First-principles data

Compound; Space group; Case; Method; Remark; Result
MnFe4Pt3Ni2; C2/m; Cu substituting for Ni, 1 in 6; r²SCAN+rVV10; doubtful: it includes the strain energy of another functional's geometry; ΔE_sub 0.35 eV
MnNiSTe; R3m; -; r²SCAN+rVV10; -; formation energy per atom -0.57 eV/atom
Al₆AuDy₂Si₄(101̄1) surface; R3̄m; t_film = 3.6 Å; DFT (PBEsol); not the ground state; surface energy σ 1.24 J/m²
Ca₄LaTe₈Y₃; R3̄m; Te-site S (STe) (next to 3 Ca, 1 La and 2 Y), substitution level 1/16; DFT (PBEsol); -; near-Fermi-level density of states (DOS, window half-width ≈ 0.4 eV) 0.423 states/eV per atom
CaPt5Sb; P-1; neutral Pt vacancy (12-fold site), 42-atom cell; DFT (PBEsol); -; "mean outward displacement of first-shell atoms from the defect site -0.038 angstrom; displacement d_max of the most displaced host atom 0.248 angstrom"
MoRuVW(110) surface; F4̄3m; t_film = 6.5 Å; r2SCAN meta-GGA; -; "mean nearest-neighbour distance 2.590 angstrom; separation of the film's two opposite outermost atomic planes 4.245 angstrom; shortest interatomic distance 2.569 angstrom"
IrRh₂W; Amm2; W-site Nb (NbW) (site 2 of 2), substitution level 1/8; r2SCAN meta-GGA; -; "cell length a 4.366 angstrom; lattice constant b 5.490 angstrom; c 9.493 angstrom; average distance from the dopant site to its 12 nearest neighbors 2.737 angstrom; change in cell volume per atom 0.335 %"
HfZn₄Zr; F4̄3m; -; r2SCAN meta-GGA; -; cell length a 7.313 angstrom